{"compound": "Na₃LiNp₂N₆", "space_group": "C2/m", "method": "r2SCAN", "formation energy from the elements [eV atom⁻¹]": -0.79}
{"compound": "MnCu₈", "space_group": "I4/mmm", "method": "r2SCAN", "formation energy from the elements [eV atom⁻¹]": 0.00}